formula & symmetry & system & method & result \\
\hline
Cu1 In1 Sn2 & #123 & - & OFR2 & electronic density of states near the Fermi level (within about 0.2 eV) 0.426 states/eV per atom; average vF 10.78 10⁵ m/s \\
C2 In1 Nb4 P1 & #187 & - & r2SCAN & electronic density of states near the Fermi level (within about 0.2 eV) 0.420 states/eV per atom \\
RuAg & Pmma & - & r2SCAN+rVV10 & electronic density of states near the Fermi level (within about 0.2 eV) 0.953 states/eV per atom; average vF 3.173 10⁵ m/s \\
Ge4 Ni2 Ti1 Zr1 & #99 & - & r2SCAN & electronic density of states near the Fermi level (within about 0.2 eV) 0.664 states/eV per atom \\
Ag2 Pb1 Te4 Zn1 & #121 & - & r2SCAN & electronic density of states near the Fermi level (within about 0.2 eV) 0.309 states/eV per atom \\
V2Co3 & I4/mmm & - & PBEsol+SOC & electronic density of states near the Fermi level (within about 0.2 eV) 1.018 states/eV per atom; maximum atom-resolved spin moment 1.153 μB; max. abs. orbital moment on a single atom 0.051 μB \\
Mg2NiZn & Fm-3m & - & r2SCAN & electronic density of states near the Fermi level (within about 0.2 eV) 0.367 states/eV per atom; average vF 8.853 10⁵ m/s; Drude plasma energy ħω_p averaged over directions 7.182 eV; orientation-averaged ρλ product 8.709 10⁻¹⁶ Ω m² \\
C54 titanium disilicide & - & +2.4% uniaxial strain along [001] & LDA & electronic density of states near the Fermi level (within about 0.2 eV) 0.396 states/eV per atom \\
Co2HfSi2 & I4/mmm & +2% biaxial strain in the (110) plane & HLE17 & electronic density of states near the Fermi level (within about 0.2 eV) 0.563 states/eV per atom \\
Ir2 Si1 & #225 & - & LDA & electronic density of states near the Fermi level (within about 0.2 eV) 0.811 states/eV per atom; average vF 6.674 10⁵ m/s; GH 76.42 GPa; Young's modulus E in the Hill approximation 210.6 GPa; C11 487.8 GPa; C12 187.4 GPa \\
BaInZn2Ge & Imm2 & - & WC & electronic density of states near the Fermi level (within about 0.2 eV) 0.274 states/eV per atom \\
Ru1 Ta3 W2 & #35 & - & HISS & electronic density of states near the Fermi level (within about 0.2 eV) 0.534 states/eV per atom \\